DFT results

Formula & Space group & Functional & Result \\
\hline
Sn$_2$AuSb & R3m, #160 & r²SCAN+rVV10 & Au–Sn nearest-neighbor distance 2.81 angstrom; Sn–Sb nearest-neighbor distance 3.04 angstrom \\
CrPt2Si3 & Pmc21 & r²SCAN & 3d-projected electron count per Cr site in the occupied bands 5.5; E$_F$-referenced center of mass of the occupied Cr 3d partial DOS -2.29 eV; 5d-projected electron count per Pt site in the occupied bands 8.9; E$_F$-referenced center of mass of the occupied Pt 5d partial DOS -4.76 eV; 3p-projected electron count per Si site in the occupied bands 2.7; E$_F$-referenced center of mass of the occupied Si 3p partial DOS -4.89 eV \\
In$_4$LaSr & F$\bar{4}$3m, #216 & r²SCAN & mean Sr Bader volume 21.0 Å3; mean La Bader volume 27.6 Å3; mean In Bader volume 29.8 Å3 \\
Ba(OH)Cl·4H$_2$O & P$\bar{1}$, #2 & HSE & calculated minimum vertical gap between the valence and conduction bands 6.44 eV; calculated electronic band gap E$_g$ with SOC included 6.41 eV \\